r2SCAN meta-GGA gives PdRh2Y4 (I-42d, #122) a quadrupole coupling size (Pd) of 179 MHz and a highest NQR line (Pd) of 53.6 MHz.
r2SCAN+rVV10 gives CH8CuN2O5P2 (C2/c, #15) a quadrupole coupling size (Cu) of 97.8 MHz, a highest NQR line (Cu) of 49.0 MHz, a field gradient Vzz (C) of 2.97 ×10²¹ V/m², a field gradient's asymmetry (C) of 0.02, a field gradient Vzz (P) of -1.88 ×10²¹ V/m² and a field gradient's asymmetry (P) of 0.56.
r2SCAN+rVV10 gives CoC6O2N6H8 (C2/m, #12) a quadrupole coupling size (O) of 10.5 MHz and a highest NQR line (O) of 2.90 MHz.
r2SCAN meta-GGA gives GaMnPdPt (I-4m2, #119) a quadrupole coupling size (Pd) of 45.7 MHz, a highest NQR line (Pd) of 13.5 MHz, a field gradient Vzz (Ga) of 0.30 ×10²¹ V/m², a field gradient's asymmetry (Ga) of 0.00, a quadrupole coupling size (Ga) of 1.22 MHz and a highest NQR line (Ga) of 0.610 MHz.
r2SCAN meta-GGA gives Nb14MoRu (Cmmm) a quadrupole coupling size (Ru) of 17.0 MHz and a highest NQR line (Ru) of 5.04 MHz.
r2SCAN meta-GGA gives N2SSbZr4 (P-6m2, #187) a quadrupole coupling size (N) of 0.042 MHz, a highest NQR line (N) of 0.032 MHz, a field gradient Vzz (S) of 2.70 ×10²¹ V/m², a field gradient's asymmetry (S) of 0.00, a quadrupole coupling size (S) of 4.53 MHz and a highest NQR line (S) of 2.26 MHz.
r2SCAN meta-GGA gives CoIn3La3Sn2 (P-62m, #189) a quadrupole coupling size (Co) of 71.8 MHz, a highest NQR line (Co) of 15.4 MHz, a field gradient Vzz (In) of -11.4 ×10²¹ V/m², a field gradient's asymmetry (In) of 0.27, a quadrupole coupling size (In) of 213 MHz and a highest NQR line (In) of 35.4 MHz.
r2SCAN meta-GGA gives CuInTi2 (P4/mmm, #123) a quadrupole coupling size (Cu) of 23.0 MHz, a highest NQR line (Cu) of 11.5 MHz, a field gradient Vzz (In) of -12.5 ×10²¹ V/m², a field gradient's asymmetry (In) of 0.00, a quadrupole coupling size (In) of 234 MHz and a highest NQR line (In) of 39.0 MHz.